{"formula": "C15 HfZn2", "sg": "Fd-3m", "case": "neutral Zn vacancy, 24-atom cell", "xc": "GGA-PBE", "remark": "doubtful", "density of states within about 0.4 eV of the Fermi level [states/eV per atom]": 0.969}